Calculated properties

Compound & Space group & Theory & Remark & Formation energy [eV per atom] \\
\hline
lanthanum aluminum germanide La8Al2Ge & C2/m & rMS-RPBEl & doubtful: it includes the strain energy of another functional's geometry & -0.3 \\